DFT results

When Mn4CoPb2 [I4/mcm, #140] is calculated with r²SCAN, the theoretical bandgap energy is 0.00 eV.
We ran G0W0 with spin-orbit coupling on GaAlSi2C2N2 [Pm, #6] and found that its theoretical bandgap energy is 4.17 eV.